[r2SCAN+U] Sr₂FeRhO₆ (R3̄, no. 148), for T = 300 K: frequency below which heat is carried (50%) = 113 cm-1, frequency below which heat is carried (90%) = 354 cm-1
[r2SCAN] La₃MnAlS₇ (P6₃, no. 173), for T = 600 K: frequency below which heat is carried (50%) = 37 cm-1, frequency below which heat is carried (90%) = 92 cm-1